Simulation summary

Compound & Symmetry & Case & Method & Remark & Result \\
\hline
Cd₂Al & No. 71 & - & PET-MAD-S 1.6 (machine-learned potential) & - & bulk elastic modulus 67 GPa \\
SrPdF₆ & No. 148 & - & LDA & doubtful & harmonic average of the effective mass of holes over crystal directions 2.933 m_0 \\
WFe₂Ni & No. 123 & - & PBEsol & - & mean density of states in a window of roughly ±0.2 eV centred on E_F 0.874 states/eV per atom; mean Fermi speed 2.525 10⁵ m/s; spin polarization near the Fermi level -31.73 %; max. atomic spin moment m_s 0.997 μ_B; MCA energy density (+ easy axis, − easy plane) 1.263 MJ/m³; orbital magnetic moment of the most magnetic element 0.035 μ_B \\
K4Ca4AsP3 & P-1 & - & PBEsol & doubtful & harmonic average of the effective mass of holes over crystal directions 1.268 m_0 \\
FePt₆Cu & No. 123 & - & PBEsol & - & elastic constant C11 348.3 GPa; elastic constant C12 207.1 GPa; elastic constant C13 219.5 GPa; elastic constant C33 345.3 GPa; elastic constant C44 123.3 GPa; VRH Poisson's ratio 0.338 \\
Si₃Se₄ & No. 12 & - & PBEsol & - & formation enthalpy -0.14 eV per atom \\
CI₃F & No. 62 & 4.5 GPa & rVV10 & - & calculated energy gap 1.38 eV \\
CsHgSbCl6 & P312 & - & r2SCAN & - & formation enthalpy -1.20 eV per atom \\